At the RPBE+D3 level, a 2D sheet of ordered AlSe0.5S0.5 [P-3m1] (layer count 3) (remark: doubtful) shows an electron affinity χ of 3.77 eV.
As measured, Si0.5Ge0.5 (alloy, amorphous) has an optical gap of 1.45 eV (film, hydrogenated a-Si,Ge:H, about 50 at.% Ge, glow discharge, Tauc plot). According to HSEsol, the (001) surface of SiGe [Pnma] (10.3 Å film, hydrogen-capped) has a computed Eg of 1.27 eV.
At the SevenNet-0 (machine-learned potential) level, a neutral Cd monovacancy (V_{Cd}) in BeCdSi2P4 [I-4] (32-atom supercell, referenced to the pure elements) shows an energy of formation of 1.67 eV.
According to DFT-PBE, the (100) surface of InGa2Al3Sb6 [C2] (20.0 Å film) has a computed smallest direct gap of 0.683 eV.